{"formula": "B2NP", "sg": "P3m1, no. 156", "case": "at 3 GPa", "xc": "r2SCAN", "calculated energy band gap [eV]": 0.57}
{"formula": "PdSr", "sg": "Cmcm, no. 63", "case": "on the lattice of LaPd", "xc": "LDA", "calculated energy band gap [eV]": 0.00}
{"formula": "NbNaS2", "sg": "P6_3/mmc, no. 194", "case": "-1% uniaxial strain along [0001]", "xc": "PBE0@PBE", "calculated energy band gap [eV]": 1.66}
{"formula": "zincblende indium phosphide", "sg": "F-43m, no. 216", "case": "+2% biaxial strain in the (111) plane", "xc": "HSE06@PBE", "calculated energy band gap [eV]": 1.00, "measured": "unstrained InP (F-43m): band gap = 1.35 eV (300 K)"}
{"formula": "SnGe4Si", "sg": "I-4m2, no. 119", "xc": "r2SCAN", "calculated energy band gap [eV]": 0.17}
{"formula": "SnCuAuPd2", "sg": "P3m1, no. 156", "xc": "r2SCAN+SOC", "calculated energy band gap [eV]": 0.00}
{"formula": "Heusler InPd2Lu", "xc": "SCAN", "calculated energy band gap [eV]": 0.00}
{"formula": "layered RhLiO2", "sg": "R-3m, no. 166", "xc": "HSE06@PBE", "calculated energy band gap [eV]": 3.27}
{"formula": "AlCo2Nb", "sg": "P4/mmm, no. 123", "xc": "LDA", "calculated energy band gap [eV]": 0.00}
{"formula": "In4P3N", "sg": "P-43m, no. 215", "xc": "PBEsol", "calculated energy band gap [eV]": 0.00}
{"formula": "GaIn2P2As", "sg": "I-4m2, no. 119", "xc": "HSE06@PBE", "calculated energy band gap [eV]": 1.13}
{"formula": "Mg2CaAs2", "sg": "P-3m1, no. 164", "case": "at 2 GPa", "xc": "LDA", "calculated energy band gap [eV]": 1.34}